First-principles data

Crystal; Space group; System; Functional; Remark; Result
Ge₃Se₄; C2/m, No. 12; -; r²SCAN; -; volume per atom 23 Å3/atom
MgLa₃Al; Cmcm, No. 63; (001) slab, 8.2 Å thick layer; r²SCAN; -; work function Φ 3.1 eV
Ca₄MgTe₅; R-3m, No. 166; -; GGA-PBEsol; -; reciprocal of the direction-averaged inverse hole effective mass 0.338 m0
Co3Ni3Cu; P63/m; (10-10) surface, 11.3 Å film; r2SCAN+rVV10; -; work function Φ 4.6 eV
MgY₂GeO₆; R-3, No. 148; (11-20) slab, 5.4 Å thick layer; HSE; -; computed direct gap E_g,dir 4.781 eV
TaFeB₄; P6/mmm, No. 191; -; PBEsol+SOC; -; D(E) averaged from about 0.2 eV below to about 0.2 eV above E_F 0.395 states/eV per atom
RbNaCdTeSe; Ama2, No. 40; -; GGA-PBEsol; -; formation energy from the elements -0.8 eV per atom
La₃AlO; Cmcm, No. 63; (100) slab, 7.6 Å thick layer; GGA-PBEsol; -; work function Φ 2.2 eV
MnHfF₆; Fm-3m, No. 225; neutral Hf vacancy (V_Hf), supercell of 32 atoms; GGA-PBEsol; -; "net spin magnetisation per cell 16 μ_B; maximum site-projected spin moment 4.148 μ_B"
Au₆In; P4/mmm, No. 123; Pb at the In position (Pb_In), substituted fraction x = 1/4; r²SCAN; -; substitution energy E_sub 0.9 eV
Sn3Si5C6Ge2; P1; Sb substituting for Si (site 5 of 5), 1 in 10; GGA-PBEsol; doubtful: the cells may differ in a second way, such as a distortion that only some of them made, so their differences needn't come from the stated change; D(E) averaged from about 0.4 eV below to about 0.4 eV above E_F 0.152 states/eV per atom
Mg2AgInS4; Cm; (010) surface, 6.1 Å film; r²SCAN; -; conduction band minimum below the vacuum level 4.1 eV